Computed values

With vdW-DF-C09, we obtain for Ba<sub>3</sub>Sr<sub>3</sub>SSe<sub>3</sub>Te<sub>2</sub> in Cm (remark: doubtful: it includes the strain energy of another functional's geometry) a ΔE<sub>f</sub> of -2.16 eV/atom.

With PBEsol, we obtain for ZrSnO<sub>4</sub> in Cmmm a ΔE<sub>f</sub> of -2.63 eV/atom.

Calculations on Mg3ZnO4 in R-3m (-0.5% uniaxial strain along [0001]) with rigid-ion Morse (force field) yield a strain energy E<sub>s</sub> of 0.201 meV per atom and a uniaxial stress (tension positive) of -1.364 GPa.

Calculations on SrAuAs in P-6m2 with AM05 yield a frequency of the lowest Γ-point optical mode (negative values denote imaginary frequencies) of 49.76 1/cm.